r2SCAN meta-GGA predicts that the Pt2Zn4AlSi(11-20) surface (P-6m2, No. 187) (10.4 Å thick) has a surface energy of 1.30 J/m².
PET-OMat-S (machine-learned potential) predicts that neutral magnesium on the germanium site in MgGeP2O8 (C2/m, No. 12) (48-atom host supercell, chemical potentials taken from the elemental phases) has a defect formation energy of 0.38 eV.
AM05 gives strontium at the potassium position (next to 3 Bi and 6 K) in RbK2Bi (P-6m2, No. 187) (on 1 of 12 sublattice sites) (remark: doubtful) a substitution energy of -0.21 eV.
vdW-DF-cx gives the (010) surface of Ga2AlP3 (Cc) (11.6 Å film) an ionization potential of 5.51 eV.
r2SCAN meta-GGA predicts that Fe3Ir (Pmmn, No. 59) (remark: doubtful: it relaxed to a cell whose proportions differ from the given one's by over 8%) has a density of states within about 0.2 eV of the Fermi level of 0.621 states/eV per atom, a spin polarisation near the Fermi level of -30.60 % and a largest spin moment on one atom of 3.045 μB.
PBEsol+DMFT predicts that VOF2 (P21/c, No. 14) has a largest lasting moment of a d shell in the paramagnet of 1.049 μB and a largest instantaneous moment of a d shell of 1.554 μB.
HSE12s predicts that the SrAg2Al2(110) surface (P4/nmm, No. 129) (8.8 Å thick) has a theoretical band gap of 0.00 eV.
MACE-MPA-0 (machine-learned potential) predicts that CuNi5Ag6Al4 (Fmm2) has a bulk modulus of 120 GPa.
r2SCAN+rVV10 gives tin at the phosphorus position in In3Al3PAs5 (P1, No. 1) (on 1 of 4 sublattice sites) a substitution energy of 2.20 eV.
DFT (PBEsol) gives a neutral palladium vacancy (site 1 of 4) in TaPd9Zn2 (P4/mmm, No. 123) (48-site supercell) a density of states within about 0.4 eV of the Fermi level of 0.725 states/eV per atom.
DFT (PBEsol) gives a (010) film of CaAgGe2 (film thickness ~8 Å, plane indexed on the ordered lattice) a density of states within about 0.2 eV of the Fermi level of 0.453 states/eV per atom.
DFT (PBEsol) gives sulfur at the chlorine position in Rb2NbCl6 (Fm-3m, No. 225) (on 1 of 24 sublattice sites) a substitution energy of 0.69 eV.
HISS gives the Mg2Cu3P(10-10) surface (P63/mmc, No. 194) (12.9 Å thick) a density of states within about 0.2 eV of the Fermi level of 0.137 states/eV per atom.
AM05 gives the Hf6N5(110) surface (C2/m, No. 12) (13.7 Å thick) a density of states within about 0.2 eV of the Fermi level of 0.407 states/eV per atom.
HSE06 hybrid DFT gives Sc3Pt2Sn3 (P-62m, No. 189) a theoretical band gap of 0.00 eV.
r2SCAN meta-GGA predicts that HfZrV4 (F-43m) has a lattice constant a of 7.309 Å.
DFT (PBEsol) gives the MgPtNiAl(110) surface (F-43m, No. 216) (4.3 Å thick) a work function of 4.09 eV.
BLYP predicts that the CrRh4(110) surface (I4/m, No. 87) (4.2 Å thick) has a net moment of 0.33 μB per atom.
DFT (PBEsol) predicts that the Gd3CuO6(110) surface (P-1, No. 2) (8.8 Å thick) has an ionization potential of 5.50 eV.
B3LYP predicts that phosphorus at the oxygen position (next to 3 Mg and 1 Ti) in inverse spinel Mg2TiO4 (Imma, No. 74) (on 1 of 16 sublattice sites) has a theoretical widest gap near the Fermi level of 1.125 eV, a net spin moment of the cell of 1 μB and a largest spin moment on one atom of 0.352 μB.
SevenNet-0 (machine-learned potential) predicts that the Fe3Co2Ni7(001) surface (C2, No. 5) (18.1 Å thick) has a surface energy of 1.75 J/m².
DFT-LDA gives Co3AuN (Pm-3m) a density of states within about 0.4 eV of the Fermi level of 1.172 states/eV per atom, a spin polarisation near the Fermi level of -58.08 % and a largest spin moment on one atom of 1.283 μB.
HSE06 hybrid DFT gives Sr3Al2SnO9 (P-3m1, No. 164) an elastic constant C44 of 85.27 GPa and a Poisson's ratio (Hill average) of 0.277.
PBEsol+D3 predicts that germanium at the phosphorus position (site 3 of 4) in InAl6P4As3 (R3m, No. 160) (on 1 of 12 sublattice sites) (remark: doubtful: it includes the strain energy of another functional's geometry) has a substitution energy of 1.89 eV.
optPBE-vdW predicts that Ta8Ir (I4/mmm, No. 139) has a density of states within about 0.4 eV of the Fermi level of 0.921 states/eV per atom.
HSE06 hybrid DFT predicts that a sheet of TeO3 has a theoretical widest gap near the Fermi level of 4.381 eV and a theoretical gap between filled and empty levels of 4.381 eV.
HSE06 hybrid DFT gives Pb8Mg2TeS5Se4 (Amm2, No. 38) a density of 7.033 g/cm³, a mean distance to the nearest neighbour of 2.769 Å, a lattice constant a of 6.043 Å, a lattice constant b of 6.042 Å, a lattice constant c of 29.88 Å and a mean distance from S to its nearest neighbour of 2.736 Å.
DFT-LDA gives the (110) surface of IrRh (Pmmn) (11.0 Å film) a work function of 5.65 eV.
r2SCAN meta-GGA gives Li substituting for Pd in Sc2RhPd (P4/mmm) (1 in 8) a lattice constant a of 3.226 Å, a lattice constant c of 6.632 Å, a mean distance from the doped site to its 14 nearest neighbours of 3.032 Å and a change in volume per atom of 0.324 %.
r2SCAN+rVV10+SOC gives Pb substituting for Si (4-fold site) in Sr2MgPd4Si3 (P-4m2) (1 in 12) a density of states within about 0.4 eV of the Fermi level of 0.482 states/eV per atom.
r2SCAN+rVV10 predicts that As substituting for Co in B2 CoGa (Pm-3m) (1 in 16) has a density of states within about 0.4 eV of the Fermi level of 0.407 states/eV per atom, a spin polarisation near the Fermi level of 5.01 %, a net spin moment of the cell of 10.1 μB and a largest spin moment on one atom of 0.993 μB.
DD-PBE0 gives a neutral sodium vacancy (site 2 of 3) in Na3WO3F3 (R3, No. 146) (30-site supercell) a theoretical widest gap near the Fermi level of 4.731 eV, a theoretical gap between filled and empty levels of 0.000 eV, a net spin moment of the cell of 1 μB and a largest spin moment on one atom of 0.289 μB.